Calculated properties

* substitutional Mo on Si sites at the (114)[1-10] symmetric tilt grain boundary of C11b-MoSi2, substituting on the most open Si site, one antisite atom per 0.81 nm²: r2SCAN (remark: not checked against measurements; the antisite atom relaxes over 1 Å off that site) segregation energy from a substitutional site in bulk MoSi2 (negative if bound) -2.79 eV